Simulation summary

gaseous GeOF, name: fluorooxogermanium / ωB97M-V//ωB97X-D3(BJ) (remark: spin-contaminated) / Ge 4s character of the vertically ionized orbital 43 % / Ge 4p character of the vertically ionized orbital 20 % / O 2p character of the vertically ionized orbital 17 % / F 2p character of the vertically ionized orbital 16 % / ionized-orbital character not attributable to occupied free-atom shells (vertical ionization) 4 % / RMS radius of the orbital vacated by vertical ionization 1.6 Å